NiSi2 (Fm-3m), Hf on Si's site | PBEsol on r2SCAN geometries (remark: not checked against measurements) | solution energy of Hf relative to bulk Hf and bulk Si: 0.32 eV
amorphous In-Ga-Zn oxide (In:Ga:Zn = 10:1:1), O atom (bonded to 2 In and 1 Ga; 3.43 Å from the defect) at interstitial H (charge -1; as a hydroxyl; nearest metals In at 2.5 Å, In at 2.6 Å, In at 2.7 Å, In at 2.7 Å and In at 3.0 Å) | HSE06 on r2SCAN geometries (remark: such values missed their lab check; a learned potential made the glass; it may ionize in a larger cell; metals trap two of the electrons, and in HSE06 such forms are almost never as stable as charge +1; includes a lasting rearrangement of the glass) | ¹⁷O QCC (C_Q): -5.26 MHz
antipolar orthorhombic (Pbca) ZrO2 with Al on 12.5% of the cation sites and compensating vacancies on 3.12% of the O sites, with the dopants filling adjacent cation planes in turn, normal to the polar phase's c axis, stress-free, Zr28Al4O62 cell | HSE06 on r2SCAN+rVV10 geometries (remark: not checked against measurements) | calculated energy band gap (counting any defect levels): 5.23 eV
gas-phase ligand-exchange reaction TiI4 + GeH4 → TiHI3 + GeH3I | CCSD(T)//ωB97X-D3(BJ) (remark: not checked against measurements) | ΔrH(298 K): 106.8 kJ/mol